First-principles data

Calculations on amorphous 75.7In2O3–19.8SnO2–4.5Al2O3 (mol%) with r2SCAN+rVV10 (remark: a learned potential made the glass) yield a density of 6.709 g/cm3, a modulus of elasticity of 110.359 GPa, an average coordination number of the cations of 5.606, a mean bond length ⟨d⟩ of 2.135 Å and a ΔEf of -1.851 eV per atom.
With r2SCAN+rVV10, we obtain for amorphous Hf63Si37 oxide (remark: a learned potential made the glass) a density of 6.676 g/cm3, a modulus of elasticity of 110.186 GPa, an average coordination number of the cations of 5.400, a mean bond length ⟨d⟩ of 1.971 Å and a ΔEf of -3.401 eV per atom.